Simulation summary

formula & system & functional & C-H bond length (bond that breaks during the reaction) [angstrom] & Mayer bond order of the C–H bond broken in the reaction & d(Cl–H) for the bond formed by the reaction [angstrom] & Cl-H MBO (bond formed on reaction) \\
\hline
reactant complex of the gas-phase abstraction Ir(MeCp)(chd) + Cl → Ir(cyclo[CH2CHCHCHCHCH])(MeCp) + HCl & doublet; chd: 1,3-cyclohexadiene & ωB97X-D3(BJ) & 1.10 & 0.91 & 2.55 & 0.02 \\